DFT results

Crystal	System	Theory	Remark	Energy change on dopant segregation from the film center (negative if energetically preferred) [eV per Gd]
free-standing Hf$_{0.5}$Zr$_{0.5}$O$_{2}$ slab (parent phase: polar orthorhombic Pca21, orientation: (111), cation layers: 6)	polar axis c, Hf and Zr in alternate planes, with 1 × (OH⁻ added on the positive face and H⁺ added on the negative face), doped with 2 Gd for Hf and 1 O vacancy per 45 Å² cell, dopants in the outermost cation layer at the polarization's negative face	one-shot HSE06 on r2SCAN+rVV10 orbitals and geometries	the same calculation in r2SCAN+rVV10 missed its lab check; includes a lasting rearrangement of the host; the doped film is only metastable with the dopants in the middle	-0.732
free-standing (101)-oriented anatase TiO$_{2}$ film (I41/amd, 6 cation layers thick)	2×1 cell, bare, 2 Gd on Ti sites and 1 O vacancy per 39 Å² cell, dopants in the outermost cation layer	r2SCAN on r2SCAN+rVV10 geometries	the same calculation in r2SCAN+rVV10 missed its lab check	-0.326
a free-standing (010) film of 6 cation layers cut from polar orthorhombic (Pca21) ZrO2	polar axis c, 2×1 cell, bare, doped with 2 Gd for Zr and 1 O vacancy per 54 Å² cell, dopants in the outermost cation layer	r2SCAN on r2SCAN+rVV10 geometries	the same calculation in r2SCAN+rVV10 missed its lab check; the doped film is only metastable with the dopants in the middle; includes a rearrangement of a face with the dopants in the middle	0.184